We ran DFT (r2SCAN) on Al2RhRu2Ti (space group Cmmm, no. 65) (uniaxial strain ∥ [010]: +1.2%) and found that its maximum first-shell Ru–neighbour separation r_max is 2.613 Å and its average transverse strain is -0.323 %.

When La2TmO4I (space group P4/mmm, no. 123) is calculated with SevenNet-l3i5 (machine-learned potential), the atomic volume is 19.9 A^3/atom.